## AgCs [Fm-3m]
HSE06 results
remark: or more
minimum vertical separation between the two highest valence bands near the VBM (HSE06): 3.00 eV

## Ag2FNb3S5 [P6_3cm], carriers: both
HSE06 results
minimum vertical separation between the two highest valence bands near the VBM (HSE06): 0.00 eV
electron–hole directional contrast (HSE06): 24.1
average effective mass of the heavier carrier (HSE06): 0.64 m_0

## O4Sn2Ti [P4_2/mbc], carriers: holes
HSE06 results
minimum vertical separation between the two highest valence bands near the VBM (HSE06): 0.00 eV

## Br5InSn2 [I4/mcm], carriers: holes
HSE06 results
minimum vertical separation between the two highest valence bands near the VBM (HSE06): 0.07 eV